Simulation summary

Q: What does r²SCAN ΔSCF give for the Se-S pair (Se_Si–S_Si) in diamond cubic silicon in No. 227 (charge +2, atom: S with 3 Si at 2.28 to 2.29 Å, part of the defect) (remark: such values missed their lab check, which had only other elements; one k-point can split like atoms by about 0.3 eV)?
A: The initial-state contribution to the S 2p core-level shift relative to substitutional S on the Si site in charge state 0 is 0.13 eV.